Crystal; System; Theory; Remark; Change in the ferromagnetic slab's spin moment on coating [μB per molecule]
pristine Ni(111); ordered monolayer of the thiol C12H26S (R-SH → RS* + ½ H2, R = dodecyl), packing density 4.81 molecules/nm², 1 per supercell; optB88-vdW on rev-vdW-DF2 geometries; "not checked against measurements; uncertain by about 0.2 μB"; -0.4